Relaxed structures from a DFT study of Fe on In's site at the In core of the 90° Shockley partial in InP (F-43m)

They can include metastable forms and reference structures, such as a clean host or a free molecule. Learned potentials proposed many of the starting structures, and made any amorphous part.

The defect in the dipole's cell (FeIn287P288, charge -1, net moment 4 μB), relaxed in r2SCAN:
576
Lattice="20.4103 -20.5032 0.021 22.9027 20.5032 -0.0398 0 0 16.707" pbc="T T T"
P 16.282 -14.096 0.018
In 18.701 -13.243 0.015
P 11.42 -10.677 0.03
P 18.674 -10.68 0.01
In 21.089 -9.827 0.005
P 21.132 -7.265 0.005
In 30.683 -6.454 0.015
In 8.963 -6.362 0.021
In 23.542 -6.402 -0.001
P 37.673 -3.894 0.018
P 8.875 -3.805 0.021
In 3.979 -2.978 0.011
P 3.616 -0.43 0.023
In 8.28 0.429 0.025
P 36.881 2.931 0.005
In 39.291 3.842 -0.013
In 17.366 3.908 -0.001
P 24.597 6.418 -0.009
P 31.885 6.353 0.037
P 17.441 6.451 0.006
In 34.313 7.238 0.006
In 19.83 7.292 -0.005
In 27.02 7.261 -0.003
P 12.65 9.802 -0.014
P 19.841 9.842 0.003
P 27.056 9.825 -0.005
In 15.043 10.643 0.029
In 22.238 10.7 -0.009
In 29.477 10.683 0.009
P 29.451 13.248 -0.01
P 22.188 13.256 -0.012
In 17.38 14.063 0.003
In 24.593 14.109 -0.017
P 24.47 16.666 -0.032
In 19.627 17.507 -0.019
In 31.879 3.77 0.1
P 15.002 13.188 0.08
In 33.112 -3.06 0.23
In 14.535 0.598 0.213
P 33.824 -0.647 0.766
In 12.041 0.596 1.451
P 12.748 -3.713 1.924
P 35.98 -0.529 1.896
In 12.671 -6.292 2.03
P 29.994 -0.5 2
P 22.921 -0.425 2.049
In 25.372 0.44 1.98
P 11.422 3.043 2.011
In 6.759 3.903 2.038
In 13.784 3.942 2.05
In 9.07 7.285 2.03
P 22.893 20.064 2.032
P 17.635 -17.511 2.103
In 20.044 -16.655 2.099
P 19.921 -14.098 2.098
P 27.088 -14.056 2.068
In 15.031 -13.272 2.109
In 22.327 -13.247 2.091
P 15.036 -10.687 2.098
P 22.286 -10.688 2.091
P 29.452 -10.677 2.075
In 31.862 -9.887 2.087
In 10.217 -9.769 2.12
In 17.462 -9.823 2.099
In 24.686 -9.829 2.086
P 31.85 -7.353 2.085
P 17.51 -7.254 2.1
P 24.713 -7.273 2.086
P 10.235 -7.181 2.107
In 19.937 -6.402 2.093
In 27.112 -6.425 2.08
P 27.207 -3.868 2.072
P 5.235 -3.816 2.111
P 20.085 -3.84 2.094
In 22.512 -2.968 2.077
In 29.605 -3.042 2.077
In 36.507 -3.022 2.115
In 7.658 -2.914 2.139
In 15.271 -2.929 2.061
P 15.902 -0.445 2.124
In 4.823 0.43 2.118
In 18.269 0.428 2.108
In 40.885 0.44 2.053
P 4.401 2.973 2.075
P 18.503 2.985 2.083
P 25.702 2.988 2.056
In 35.566 3.691 2.106
In 28.164 3.813 2.061
In 20.894 3.858 2.08
P 35.513 6.302 2.081
P 21.003 6.415 2.083
P 28.243 6.385 2.077
P 13.842 6.478 2.083
In 30.68 7.23 2.13
In 16.244 7.273 2.093
In 23.405 7.282 2.081
P 16.246 9.818 2.111
P 23.438 9.841 2.082
P 30.707 9.815 2.097
In 18.634 10.679 2.091
In 25.849 10.699 2.081
P 18.584 13.23 2.091
P 25.817 13.26 2.075
In 20.972 14.095 2.078
In 28.234 14.127 2.08
P 20.845 16.648 2.063
In 23.232 17.514 2.054
In 34.226 -6.496 2.21
P 7.279 -0.372 2.22
P 33.04 2.863 2.233
P 34.164 -3.964 2.35
In 32.337 0.379 2.555
P 12.313 -0.424 3.836
In 28.804 0.425 4.038
In 37.232 0.416 3.994
P 30.643 -4.064 4.147
In 11.643 -2.887 4.088
P 26.413 -0.439 4.133
P 39.71 -0.43 4.133
P 14.922 2.974 4.122
P 7.878 3.109 4.144
In 10.268 3.945 4.105
In 24.5 3.855 4.149
P 10.261 6.487 4.12
P 24.446 16.649 4.149
P 21.235 -17.522 4.191
In 23.633 -16.664 4.187
P 16.29 -14.096 4.192
P 23.513 -14.108 4.183
In 18.709 -13.243 4.187
In 25.905 -13.25 4.175
P 11.422 -10.686 4.199
P 18.68 -10.681 4.184
P 25.857 -10.698 4.175
In 28.252 -9.867 4.165
In 13.833 -9.769 4.177
In 21.094 -9.83 4.181
P 21.133 -7.269 4.179
P 28.248 -7.326 4.169
P 13.857 -7.183 4.153
In 30.661 -6.584 4.176
In 16.307 -6.365 4.188
In 23.54 -6.405 4.174
In 9.032 -6.243 4.196
P 37.712 -3.875 4.191
P 16.424 -3.801 4.194
P 23.671 -3.847 4.168
P 9.069 -3.638 4.199
In 3.947 -2.992 4.188
In 18.889 -2.964 4.18
In 26.079 -2.988 4.16
P 3.567 -0.447 4.159
P 19.345 -0.431 4.24
In 1.16 0.431 4.155
In 14.704 0.403 4.193
In 21.774 0.438 4.175
P 29.352 2.943 4.177
P 22.08 2.989 4.163
P 36.883 2.968 4.181
In 17.309 3.836 4.162
In 39.306 3.843 4.152
P 31.882 6.337 4.239
P 17.408 6.395 4.178
P 24.614 6.419 4.161
In 34.314 7.227 4.169
In 12.658 7.296 4.168
In 19.802 7.257 4.17
In 27.035 7.277 4.161
P 12.646 9.835 4.171
P 19.827 9.814 4.174
P 27.08 9.847 4.164
In 15.052 10.636 4.204
In 22.223 10.682 4.17
In 29.503 10.727 4.175
P 15.029 13.174 4.248
P 22.176 13.238 4.166
P 29.511 13.309 4.162
In 17.395 14.077 4.183
In 24.579 14.095 4.161
In 19.662 17.532 4.152
In 31.861 3.749 4.316
In 32.938 -3.114 4.438
In 8.364 0.591 4.363
P 32.259 -0.626 5.075
In 10.845 0.598 5.621
P 30.185 -0.631 5.925
P 36.185 -0.475 6.14
In 29.592 -3.122 6.222
In 40.913 0.441 6.208
In 25.319 0.46 6.247
P 11.434 3.041 6.168
In 20.882 3.842 6.248
In 13.822 3.862 6.222
In 28.123 3.853 6.235
P 13.838 6.419 6.237
In 9.068 7.288 6.217
In 23.401 7.267 6.248
P 25.804 13.239 6.247
In 28.218 14.1 6.243
P 20.852 16.651 6.244
In 23.239 17.521 6.243
P 22.934 20.076 6.235
P 17.627 -17.512 6.288
In 20.04 -16.658 6.286
P 19.917 -14.099 6.28
P 27.088 -14.066 6.277
In 22.325 -13.251 6.277
In 15.076 -13.219 6.278
P 22.284 -10.691 6.272
P 29.453 -10.67 6.257
P 15.051 -10.648 6.267
In 31.858 -9.864 6.282
In 10.217 -9.774 6.284
In 17.478 -9.81 6.271
In 24.684 -9.833 6.266
P 24.709 -7.278 6.264
P 31.85 -7.326 6.288
P 10.231 -7.187 6.281
P 17.521 -7.248 6.267
In 19.946 -6.4 6.267
In 27.112 -6.449 6.263
In 12.669 -6.303 6.267
P 5.207 -3.85 6.268
P 27.194 -3.894 6.254
P 20.087 -3.843 6.264
P 12.738 -3.72 6.271
In 22.512 -2.975 6.259
In 36.522 -3.022 6.269
In 7.618 -2.93 6.262
In 15.239 -2.913 6.305
P 6.998 -0.442 6.292
P 22.908 -0.433 6.277
In 4.634 0.42 6.293
In 18.096 0.435 6.312
P 4.387 2.979 6.262
P 18.477 2.979 6.257
P 25.677 3.003 6.252
In 35.66 3.844 6.285
In 6.757 3.887 6.258
P 20.996 6.404 6.256
P 28.229 6.413 6.259
P 35.561 6.407 6.264
In 16.231 7.256 6.266
In 30.666 7.256 6.3
P 16.242 9.804 6.289
P 23.432 9.827 6.255
P 30.701 9.832 6.27
In 18.634 10.662 6.262
In 25.844 10.679 6.252
P 18.593 13.213 6.261
In 20.977 14.096 6.256
In 34.242 -6.507 6.352
P 15.636 -0.375 6.424
P 33.234 2.934 6.416
P 34.199 -3.964 6.45
In 33.879 0.45 6.767
P 10.562 -0.453 7.971
P 26.618 -0.431 8.248
In 29.112 0.434 8.156
In 37.377 0.399 8.197
P 13.882 -7.215 8.345
P 30.787 -3.864 8.346
P 23.686 -3.839 8.346
In 26.095 -2.96 8.332
In 11.273 -2.908 8.263
P 39.774 -0.446 8.31
In 21.707 0.441 8.347
P 7.944 2.968 8.312
P 22.049 2.988 8.348
P 29.389 2.975 8.298
P 14.996 3.103 8.335
In 10.29 3.913 8.255
In 17.369 3.903 8.35
In 24.472 3.861 8.338
In 39.305 3.852 8.342
P 24.591 6.418 8.347
P 10.257 6.455 8.295
In 12.659 7.26 8.32
In 19.829 7.287 8.347
P 12.651 9.8 8.332
P 27.051 9.823 8.348
In 22.237 10.694 8.346
P 29.441 13.24 8.34
P 22.187 13.25 8.346
In 17.396 14.04 8.348
In 24.592 14.103 8.339
P 24.468 16.659 8.33
In 19.647 17.5 8.334
P 21.245 -17.521 8.378
In 23.643 -16.662 8.379
P 16.285 -14.089 8.372
P 23.526 -14.102 8.367
In 18.706 -13.238 8.369
In 25.914 -13.217 8.363
P 11.417 -10.67 8.38
P 18.676 -10.675 8.364
P 25.882 -10.664 8.356
In 13.839 -9.79 8.363
In 21.092 -9.824 8.359
In 28.285 -9.824 8.35
P 21.134 -7.263 8.358
P 28.306 -7.269 8.352
In 8.952 -6.375 8.371
In 16.324 -6.386 8.362
In 23.545 -6.4 8.353
In 30.707 -6.429 8.367
P 37.698 -3.917 8.353
P 8.857 -3.821 8.365
P 16.461 -3.829 8.364
In 3.976 -2.982 8.368
In 18.907 -2.98 8.359
P 3.599 -0.438 8.448
P 19.288 -0.439 8.385
In 1.173 0.43 8.397
In 8.189 0.391 8.363
P 36.891 2.937 8.362
In 31.875 3.772 8.446
P 17.438 6.446 8.355
P 31.884 6.355 8.386
In 34.309 7.248 8.353
In 27.015 7.261 8.351
P 19.839 9.839 8.355
In 15.045 10.639 8.377
In 29.472 10.677 8.36
P 15.009 13.186 8.427
In 33.195 -3.081 8.612
In 14.516 0.595 8.552
P 33.943 -0.611 9.223
In 11.998 0.629 9.749
P 35.999 -0.619 10.117
P 12.72 -3.681 10.322
P 30.024 -0.497 10.322
In 25.364 0.444 10.334
P 11.429 3.072 10.341
P 27.106 -14.092 10.435
P 22.288 -10.686 10.445
P 29.455 -10.694 10.434
In 31.862 -9.899 10.438
In 24.689 -9.826 10.443
P 31.846 -7.363 10.438
P 24.72 -7.27 10.438
In 19.939 -6.405 10.448
In 27.12 -6.423 10.433
In 12.662 -6.271 10.403
P 27.221 -3.865 10.417
In 22.511 -2.97 10.429
In 29.619 -3.039 10.426
In 15.248 -2.919 10.431
P 22.917 -0.428 10.411
In 40.866 0.446 10.425
P 4.433 2.969 10.439
P 18.472 2.979 10.449
P 25.698 2.99 10.41
In 35.548 3.712 10.441
In 20.872 3.85 10.442
In 28.159 3.817 10.414
In 6.81 3.858 10.403
In 13.788 3.964 10.39
P 35.508 6.313 10.43
P 20.992 6.409 10.441
P 28.24 6.386 10.43
P 13.842 6.494 10.43
In 9.084 7.264 10.398
In 16.247 7.274 10.443
In 23.395 7.276 10.438
P 23.433 9.836 10.439
P 30.705 9.816 10.449
In 18.637 10.674 10.447
In 25.845 10.693 10.437
P 25.814 13.255 10.432
In 20.973 14.092 10.436
In 28.231 14.119 10.433
P 20.844 16.647 10.427
In 23.233 17.512 10.416
P 22.869 20.06 10.42
P 17.639 -17.506 10.462
In 20.05 -16.65 10.463
P 19.92 -14.095 10.455
In 15.03 -13.268 10.46
In 22.326 -13.244 10.45
P 15.034 -10.686 10.454
In 10.216 -9.77 10.473
In 17.462 -9.825 10.454
P 17.512 -7.257 10.458
P 10.231 -7.185 10.457
P 5.231 -3.823 10.464
P 20.086 -3.844 10.452
In 36.516 -3.131 10.458
In 7.653 -2.928 10.489
In 4.861 0.427 10.513
In 18.165 0.426 10.504
In 30.676 7.234 10.478
P 16.247 9.818 10.462
P 18.585 13.226 10.451
In 34.228 -6.538 10.564
P 7.339 -0.378 10.627
P 15.758 -0.413 10.563
P 33.031 2.881 10.586
P 34.167 -4.002 10.736
In 32.337 0.406 10.948
P 11.89 -0.287 12.218
P 39.574 -0.434 12.438
In 28.816 0.421 12.367
In 37.081 0.417 12.396
P 21.252 -17.52 12.547
In 23.653 -16.664 12.541
P 16.277 -14.107 12.543
P 23.517 -14.11 12.537
In 18.698 -13.251 12.54
In 25.914 -13.262 12.528
P 18.675 -10.689 12.536
P 25.858 -10.709 12.528
In 28.254 -9.876 12.521
In 13.831 -9.767 12.532
In 21.089 -9.835 12.533
P 21.135 -7.275 12.529
P 28.245 -7.336 12.522
P 13.856 -7.18 12.51
In 30.659 -6.596 12.531
In 16.307 -6.364 12.542
In 23.54 -6.407 12.523
P 30.633 -4.075 12.497
P 23.674 -3.851 12.514
P 16.419 -3.802 12.549
In 3.953 -2.996 12.545
In 18.884 -2.969 12.535
In 26.08 -2.989 12.502
In 11.547 -2.832 12.463
P 3.58 -0.451 12.533
P 26.425 -0.441 12.47
In 1.166 0.432 12.524
In 21.754 0.435 12.527
P 29.351 2.941 12.524
P 7.969 3.045 12.506
P 14.869 3.001 12.49
P 22.07 2.985 12.518
P 36.853 2.967 12.514
In 17.275 3.83 12.528
In 39.292 3.833 12.5
In 10.346 3.906 12.502
In 24.493 3.851 12.504
P 17.395 6.391 12.535
P 24.609 6.414 12.516
P 10.28 6.454 12.486
In 34.311 7.229 12.525
In 12.663 7.295 12.527
In 19.791 7.253 12.528
In 27.031 7.27 12.517
P 12.645 9.831 12.525
P 19.822 9.811 12.533
P 27.075 9.839 12.52
In 22.22 10.679 12.527
In 29.497 10.716 12.53
P 22.175 13.237 12.525
P 29.501 13.296 12.517
In 17.39 14.06 12.546
In 24.579 14.093 12.518
P 24.449 16.649 12.508
In 19.634 17.528 12.503
P 11.42 -10.685 12.554
In 9.022 -6.275 12.55
P 37.693 -3.889 12.571
P 9.034 -3.682 12.551
P 19.319 -0.435 12.593
In 14.431 0.462 12.592
P 31.876 6.351 12.589
In 15.054 10.62 12.561
P 15.026 13.156 12.609
In 8.615 0.553 12.726
In 31.849 3.77 12.67
In 32.923 -3.128 12.81
P 32.227 -0.638 13.399
Fe 11.059 0.606 14.143
P 30.161 -0.648 14.266
P 36.096 -0.479 14.537
In 40.82 0.431 14.536
P 17.612 -17.516 14.631
In 20.03 -16.666 14.63
P 19.907 -14.107 14.631
P 27.103 -14.09 14.619
In 22.315 -13.257 14.625
In 15.07 -13.228 14.633
P 15.05 -10.658 14.616
P 22.277 -10.697 14.623
P 29.453 -10.686 14.611
In 31.855 -9.877 14.638
In 10.22 -9.777 14.643
In 17.477 -9.817 14.623
In 24.676 -9.837 14.612
P 17.525 -7.257 14.614
P 24.7 -7.283 14.614
P 31.84 -7.341 14.644
P 10.232 -7.19 14.638
In 27.102 -6.456 14.612
In 19.949 -6.406 14.617
In 12.662 -6.284 14.612
P 20.095 -3.851 14.61
P 27.172 -3.902 14.601
P 5.22 -3.841 14.625
P 12.716 -3.697 14.603
In 29.569 -3.141 14.571
In 22.518 -2.98 14.607
In 36.483 -3.021 14.643
In 7.638 -2.938 14.624
In 15.219 -2.902 14.648
P 7.148 -0.42 14.621
P 22.928 -0.439 14.608
In 4.741 0.429 14.609
In 18.042 0.435 14.644
In 25.339 0.454 14.59
P 11.414 2.893 14.562
P 4.422 2.979 14.606
P 18.461 2.976 14.61
P 25.682 2.999 14.601
In 20.871 3.839 14.6
In 28.128 3.845 14.59
In 35.635 3.828 14.645
In 6.806 3.858 14.605
In 13.755 3.856 14.606
P 13.826 6.414 14.603
P 20.992 6.401 14.611
P 28.232 6.407 14.613
P 35.557 6.395 14.615
In 16.221 7.246 14.628
In 9.081 7.272 14.574
In 23.398 7.265 14.604
P 16.239 9.797 14.65
P 23.434 9.827 14.61
P 30.702 9.832 14.626
In 18.628 10.663 14.622
In 25.846 10.681 14.608
P 18.586 13.215 14.628
P 25.81 13.243 14.602
In 20.968 14.102 14.609
In 28.226 14.105 14.601
P 20.836 16.66 14.595
In 23.226 17.525 14.591
P 22.866 20.075 14.559
In 34.231 -6.521 14.71
P 15.56 -0.356 14.74
In 30.666 7.257 14.66
P 34.172 -3.988 14.814
P 33.208 2.943 14.756
In 33.747 0.443 15.144
P 10.648 -0.381 16.266
In 29.127 0.423 16.518
In 11.28 -2.853 16.605
P 26.626 -0.435 16.601
In 37.31 0.373 16.629
In 10.311 3.899 16.611
P 21.241 -17.525 16.715
In 23.638 -16.667 16.711
P 23.52 -14.107 16.709
In 25.905 -13.22 16.69
P 25.871 -10.669 16.699
In 13.841 -9.796 16.71
In 28.272 -9.833 16.696
P 28.284 -7.283 16.703
P 13.887 -7.223 16.677
In 16.326 -6.388 16.703
P 30.731 -3.903 16.697
P 16.467 -3.832 16.691
P 23.684 -3.841 16.699
In 18.913 -2.981 16.701
In 26.092 -2.963 16.687
P 19.319 -0.443 16.678
P 39.734 -0.443 16.663
In 1.171 0.425 16.695
In 21.733 0.44 16.672
P 7.948 2.988 16.695
P 22.059 2.988 16.691
P 29.394 2.968 16.653
P 14.996 3.11 16.692
In 24.481 3.861 16.687
P 10.262 6.445 16.659
In 12.658 7.263 16.686
